formula  functional  remark  result
P6/mmm YSi2(10-11) on Fm-3m LaMg3(100)  r2SCAN+rVV10  -  work of separation 1.81 J/m²; shortest distance across 2.66 Å; contact potential 0.92 eV
film of orthorhombic HfSi₂(021) on hexagonal ZrNi₃(101̄0)  r2SCAN+rVV10  -  work of separation 3.91 J/m²; shortest distance across 2.19 Å; contact potential -0.02 eV
Li₂O(111) (antifluorite structure)–Bi(0001) interface  r2SCAN+rVV10  this method failed a lab check: a work of adhesion's change between two substrates  work of separation 0.29 J/m²; work of adhesion (at most twice the metal's surface energy) 0.29 J/m²; contact angle 94 degrees
film of tetragonal CdZnTe₂(112) [zincblende (110)] on tetragonal CuAlTe₂(110)  r2SCAN+rVV10  -  work of separation 0.89 J/m²; shortest distance across 2.54 Å; interface dipole -0.15 eV